First-principles data

| crystal | symmetry | system | theory | ratio of coherences' conductivity κC to total lattice thermal conductivity at 300 K (Boltzmann equation, machine-learned force field) [%] | relative weight of the four-phonon channel in the scattering of phonons that carry heat, from MLIP-based Boltzmann transport at 300 K [%] | mean free path above which phonons carry half of the heat at 300 K (Boltzmann transport, machine-learned potential) [nm] | a-axis lattice thermal conductivity at 300 K (BTE, machine-learned potential) [W m-1 K-1] | BTE-calculated LTC along the b axis at 300 K using a machine-learning force field (MLFF) [W m-1 K-1] | κL,c(300 K) from MLIP + phonon BTE [W m-1 K-1] |
|---|---|---|---|---|---|---|---|---|---|
| BaCa2Br6 | P-31m | temperature: 300 | Boltzmann equation in PET-MAD, on a structure that the potential relaxed and DFT didn't | 37.84 | 27.7 | 1.7 | 0.54 | 0.54 | 0.42 |